First-principles data

Crystal, Symmetry, Case, Theory, Remark, Result
niobium silicide (NbSi2), P6222, rhodium at the silicon position, r²SCAN, -, Bader charge of Rh -0.89 e; magnetic moment of Rh 0 μB; relaxation volume 4.0 Å³; shortest Rh-Si distance 2.51 Å; shortest Rh-Nb distance 2.69 Å
Rh interstitial in a-TiSi2O6, -, "charge +3, mean over cells' lowest sites", r²SCAN, a learned potential made the glass, Bader charge of Rh 1.41 e; net spin moment 0.0 μB
titanium silicide (TiSi2), Cmcm, rhodium at the titanium position, r²SCAN, -, Bader charge of Rh -1.06 e; magnetic moment of Rh 0 μB; relaxation volume 2.3 Å³; shortest Rh-Si distance 2.40 Å
Rh interstitial in a-Sc2O3, -, "charge +1, mean over cells", r²SCAN, a learned potential made the glass, Bader charge of Rh (at the transition state of migration) 0.48 e; net spin moment (at the transition state of migration) 0.0 μB; distance from Rh to its nearest atom (at the transition state of migration) 2.04 Å; strain energy of the glass (at the transition state of migration) 2.24 eV
hafnium boride (HfB2), P6/mmm, rhodium at the hafnium position, r²SCAN, -, Bader charge of Rh -0.04 e; magnetic moment of Rh 0 μB; relaxation volume -0.9 Å³; shortest Rh-B distance 2.28 Å; shortest Rh-Hf distance 2.87 Å
Rh interstitial in a-MgAl2O4, -, "charge +3, mean over cells' lowest sites", r²SCAN, a learned potential made the glass, Bader charge of Rh 1.29 e; net spin moment 0.0 μB
Rh interstitial in a-Zr2Al2O7, -, "charge +1, mean over cells", r²SCAN, a learned potential made the glass, Bader charge of Rh (at the start of migration) 0.48 e; net spin moment (at the start of migration) 0.0 μB; distance from Rh to its nearest atom (at the start of migration) 2.03 Å; strain energy of the glass (at the start of migration) 1.82 eV
Rh interstitial in a-As2Se3, -, "charge 0, mean over cells", r²SCAN, a learned potential made the glass; the guest binds to a flaw of the glass in some cells, Bader charge of Rh (at the start of migration) 0.20 e; net spin moment (at the start of migration) 1 μB; distance from Rh to its nearest atom (at the start of migration) 2.36 Å; strain energy of the glass (at the start of migration) 2.96 eV